First-principles data

formula	symmetry	system	theory	remark	surface energy per unit area [J/m^2]
Zn3Ni4Sb2O12	C2/c	(001) surface	r²SCAN+U	-	1.20
fcc Y	Fm-3m	(331) surface	r2SCAN	-	1.09
Mn2Fe3Al3	Immm	(010) surface	r2SCAN	-	1.93
Nd3NTe3	Pnma	(100) surface	r2SCAN	-	0.22
Ti4NbGe3	I4/mcm	(101) surface	r2SCAN	-	1.86
Bi2TeSe2	Pnma	(301) surface	r²SCAN+rVV10	-	0.32
ordered Mg0.5Hg0.5Se0.5S0.5	P3m1	(01-12) surface	r²SCAN+rVV10	-	0.60
BaAuSn3	I4mm	(103) surface	r2SCAN	-	0.57
PrIrIn2	Cmcm	(010) surface	r2SCAN	-	0.92
Ti2Ni3P3	Pnma	(001) surface, spin polarization neglected	r2SCAN	-	1.52
Ta6Mo5Ir	Immm	(001) surface	r2SCAN	-	2.91
ZnRh2O4 spinel	-	(211) surface	r²SCAN+rVV10	may be polar	2.16
LiB6	Pm-3m	(110) surface	r2SCAN	-	1.41
Ba3MgRe2O9	P-3m1	(11-20) surface	r2SCAN	-	1.16
NiHfF6	R-3	(01-12) surface	r²SCAN+U	may be polar	1.52
ordered Ti2Ga2.5Al0.5	P4/m	(210) surface	r2SCAN	-	1.69
Nb2SnC MAX phase	P6_3/mmc	(10-12) surface	r2SCAN	-	1.77
Nb3Mo3AlSn	R3	(10-14) surface	r²SCAN+rVV10	-	2.77
Mg4Ag3	I4/mmm	(110) surface	r2SCAN	-	0.91
Cd3Te2S	Cmc2_1	(010) surface	r²SCAN+rVV10	-	0.38
MgRh2S4	Fd-3m	(311) surface	r2SCAN	-	1.09
CdMoN2	P6_3/mmc	(10-14) surface	r2SCAN	-	1.28
Na4CrO5	I4	(130) surface, no spin	r2SCAN	-	0.36
Sc4CSb2	I4/mmm	(001) surface	r2SCAN	-	0.59